Calculated properties

Pb₂Sn₂SeTe₃(10-10) surface in R-3m, 6.4 Å film by DFT-PBEsol => average distance from each atom to its closest neighbor 2.916 Å, film thickness measured between the outermost atomic centers 6.592 Å, smallest interatomic separation 2.680 Å
Ta₅Nb₂(001) surface in I4/mmm, 11.5 Å film by DFT-r2SCAN => average distance from each atom to its closest neighbor 2.807 Å, film thickness measured between the outermost atomic centers 9.652 Å, smallest interatomic separation 2.762 Å
RhCo₄Pt₃(010) surface in C2/m, 4.0 Å film by DFT-r2SCAN => average distance from each atom to its closest neighbor 2.453 Å, film thickness measured between the outermost atomic centers 2.656 Å, smallest interatomic separation 2.250 Å
rubidium nickel tribromide(11-20) surface in P6₃/mmc, 14.5 Å film by DFT-HSE06 (remark: not the ground state) => average distance from each atom to its closest neighbor 2.741 Å, film thickness measured between the outermost atomic centers 14.43 Å, smallest interatomic separation 2.502 Å
Cu₂ZnSiO₄(010) surface in C2/m, 4.2 Å film by DFT-HSE06 => average distance from each atom to its closest neighbor 1.770 Å, film thickness measured between the outermost atomic centers 3.569 Å, smallest interatomic separation 1.576 Å
Sc₄Rh₂CuZn(10-10) surface in R-3m, 6.6 Å film by DFT-r2SCAN => average distance from each atom to its closest neighbor 2.674 Å, film thickness measured between the outermost atomic centers 5.362 Å, smallest interatomic separation 2.489 Å
RbNaS(100) surface in P4/nmm, 4.7 Å film by DFT-HSE06 => average distance from each atom to its closest neighbor 2.821 Å, film thickness measured between the outermost atomic centers 3.119 Å, smallest interatomic separation 2.685 Å
Ti2GeSi3 in Pmm2, (110) surface, 4.5 Å film by DFT-r2SCAN => average distance from each atom to its closest neighbor 2.472 Å, film thickness measured between the outermost atomic centers 2.965 Å, smallest interatomic separation 2.418 Å
KNaPdSe₂(110) surface in Cmc2₁, 7.1 Å film by DFT-PBEsol => average distance from each atom to its closest neighbor 2.646 Å, film thickness measured between the outermost atomic centers 6.220 Å, smallest interatomic separation 2.362 Å
AgGaP2S6 in C2, sheet, 2 layers by HSE06+D3 => average distance from each atom to its closest neighbor 2.137 Å, z_max − z_min of the atomic positions 9.921 Å, mean layer spacing 6.635 Å
ZrPdIn₂(010) surface in Cmcm, 10.4 Å film by DFT-r2SCAN => average distance from each atom to its closest neighbor 2.768 Å, film thickness measured between the outermost atomic centers 8.062 Å, smallest interatomic separation 2.689 Å
Zr₂Zn₃(100) surface in P4/mbm, 12.9 Å film by DFT-r2SCAN => average distance from each atom to its closest neighbor 2.613 Å, film thickness measured between the outermost atomic centers 11.77 Å, smallest interatomic separation 2.464 Å